When an O atom (neighbours Ga at 1.90 Å (which has 4 O), Ga at 1.93 Å (4 O), Ga at 2.21 Å (5 O), In at 2.22 Å (6 O)) in amorphous 3:2:1 indium-gallium-zinc oxide (undefected host, quenched structure no. 4, broadening width 1 eV, energies corrected to reproduce the experimental peak in ZnO) is calculated with r2SCAN with half a core hole (remark: such values missed their lab check; a learned potential made the glass), the onset of the O K-edge absorption (where the cross-section reaches 0.25 Mb) is 532.73 eV, the centroid of the O K-edge absorption (over 528 to 548 eV) is 539.01 eV, the peak energy of the O K-edge absorption (1st of 3 peaks) is 535.4 eV, the peak energy of the O K-edge absorption (2nd of 3 peaks) is 540.8 eV and the peak energy of the O K-edge absorption (3rd of 3 peaks) is 542.6 eV. When an O atom (neighbours Ga at 1.82 Å (which has 5 O), Ga at 1.89 Å (4 O), In at 2.09 Å (5 O)) in amorphous InGaZnO4 of low density (5.24 g/cm³) (defect-free, quenched sample 7, rearranged to a lower form, 1 eV broadening, energy scale calibrated to ZnO's measured peak) is calculated with r2SCAN with a full core hole (remark: such values missed their lab check; a learned potential made the glass), the onset of the O K-edge absorption (where the cross-section reaches 0.25 Mb) is 532.53 eV, the centroid of the O K-edge absorption (over 528 to 548 eV) is 538.88 eV, the peak energy of the O K-edge absorption (1st of 2 peaks) is 535.0 eV and the peak energy of the O K-edge absorption (2nd of 2 peaks) is 538.0 eV. We ran r2SCAN with half a core hole on an O atom (neighbours Ga at 1.82 Å (which has 4 O), Ga at 1.92 Å (5 O), Ga at 2.02 Å (5 O)) in amorphous In-Ga oxide (In:Ga = 1:5) (defect-free, quenched sample 8, 1 eV broadening, energy scale calibrated to ZnO's measured peak) (remark: such values missed their lab check; a learned potential made the glass) and found that its onset of the O K-edge absorption (where the cross-section reaches 0.25 Mb) is 532.67 eV, its centroid of the O K-edge absorption (over 528 to 548 eV) is 539.42 eV, its peak energy of the O K-edge absorption (1st of 3 peaks) is 534.3 eV, its peak energy of the O K-edge absorption (2nd of 3 peaks) is 539.7 eV and its peak energy of the O K-edge absorption (3rd of 3 peaks) is 546.0 eV. When an O atom (neighbours Ga at 1.94 Å (which has 5 O), In at 2.20 Å (6 O), In at 2.22 Å (5 O), In at 2.46 Å (5 O); 1.55 Å from the defect) at an O vacancy (charge 0; the missing O was bonded to 2 In and 1 Ga; nearest metals Ga at 1.6 Å, In at 1.7 Å, In at 2.7 Å, In at 2.9 Å and Ga at 3.4 Å) in a-InGaO (In:Ga = 1:2) (spectrum broadened by 1 eV, photon energies calibrated using the experimental ZnO peak) is calculated with r2SCAN with a full core hole (remark: such values missed their lab check; a learned potential made the glass), the onset of the O K-edge absorption (where the cross-section reaches 0.25 Mb) is 530.90 eV, the centroid of the O K-edge absorption (over 528 to 548 eV) is 538.63 eV, the peak energy of the O K-edge absorption (1st of 4 peaks) is 531.7 eV, the peak energy of the O K-edge absorption (2nd of 4 peaks) is 533.7 eV, the peak energy of the O K-edge absorption (3rd of 4 peaks) is 539.3 eV and the peak energy of the O K-edge absorption (4th of 4 peaks) is 545.8 eV.